Relaxed structures from a DFT study of the gas-phase addition W((CH3)3CN)2(N(CH3)2)2 + CH3OH → W((CH3)3CNH)((CH3)3CN)(N(CH3)2)2(CH3O)

They can include metastable forms and fragments. Learned potentials proposed many of the starting structures.

A free molecule (13 C, 34 H, 4 N, 1 O and 1 W atoms, singlet), relaxed in ωB97X-D3(BJ):
53
pbc="F F F"
W 0.637 -0.397 -0.49
C -1.51 -1.023 2.498
H -2.41 -0.946 3.13
H -1.074 -0.025 2.384
H -0.771 -1.657 3.013
C -1.847 -1.614 1.127
C -2.927 -0.785 0.418
H -3.841 -0.704 1.028
H -2.555 0.226 0.211
H -3.188 -1.252 -0.545
C -2.35 -3.052 1.308
H -1.585 -3.673 1.802
H -2.592 -3.506 0.332
H -3.261 -3.074 1.926
N -0.641 -1.664 0.287
H -0.499 -2.59 -0.087
C 0.531 2.306 2.464
H 0.11 1.497 3.078
H 0.325 3.264 2.968
H 1.619 2.166 2.42
C -0.086 2.31 1.054
C 0.553 3.431 0.215
H 0.104 3.472 -0.787
H 1.634 3.269 0.096
H 0.402 4.406 0.705
C -1.598 2.565 1.167
H -2.079 2.554 0.178
H -1.774 3.554 1.618
H -2.087 1.81 1.798
N 0.186 1.041 0.407
C 3.24 0.637 0.709
H 2.674 1.569 0.643
H 4.213 0.795 0.207
H 3.449 0.422 1.775
N 2.522 -0.458 0.077
C 3.383 -1.635 0.025
H 4.274 -1.435 -0.598
H 3.735 -1.888 1.043
H 2.849 -2.489 -0.4
C 0.863 -0.007 -3.512
H 1.306 0.888 -3.99
H 0.144 -0.443 -4.232
H 1.661 -0.734 -3.331
N 0.211 0.37 -2.267
C -0.727 1.45 -2.503
H -1.269 1.708 -1.588
H -1.475 1.152 -3.263
H -0.219 2.359 -2.884
C 0.325 -2.849 -2.346
H 0.036 -3.779 -1.813
H -0.61 -2.341 -2.656
H 0.858 -3.162 -3.264
O 1.133 -2.037 -1.553

The reactants' complex (13 C, 34 H, 4 N, 1 O and 1 W atoms, singlet), relaxed in ωB97X-D3(BJ):
53
pbc="F F F"
W -0.266 -0.734 -0.435
C -0.415 2.127 -3.172
H -0.349 3.139 -3.604
H -1.302 1.627 -3.59
H 0.478 1.558 -3.475
C -0.508 2.19 -1.639
C 0.736 2.878 -1.065
H 0.687 2.905 0.034
H 1.643 2.324 -1.352
H 0.823 3.911 -1.439
C -1.777 2.946 -1.219
H -1.865 2.968 -0.123
H -1.755 3.984 -1.59
H -2.671 2.45 -1.628
N -0.603 0.84 -1.141
C 3.565 -1.159 0.636
H 3.464 -2.234 0.421
H 3.681 -0.625 -0.32
H 4.477 -1.009 1.236
C 2.33 -0.642 1.387
C 2.14 -1.41 2.705
H 3.013 -1.275 3.364
H 1.245 -1.042 3.229
H 2.017 -2.486 2.506
C 2.466 0.858 1.672
H 1.564 1.225 2.185
H 3.339 1.053 2.317
H 2.592 1.417 0.734
N 1.169 -0.879 0.563
C -0.823 -1.901 -3.132
H -1.521 -1.055 -3.077
H -0.139 -1.728 -3.985
H -1.406 -2.816 -3.346
N -0.082 -2.035 -1.888
C 0.864 -3.138 -1.922
H 0.343 -4.101 -2.081
H 1.591 -3.01 -2.746
H 1.418 -3.195 -0.977
C -1.769 -2.325 1.604
H -0.731 -2.658 1.749
H -2.196 -2.094 2.598
H -2.345 -3.164 1.17
N -1.805 -1.152 0.739
C -3.144 -0.602 0.594
H -3.112 0.316 -0.008
H -3.573 -0.36 1.585
H -3.828 -1.32 0.101
C -1.317 1.921 2.692
H -2.345 2.046 2.302
H -1.216 2.542 3.595
H -0.612 2.301 1.931
O -1.04 0.583 3.054
H -1.13 0.039 2.252
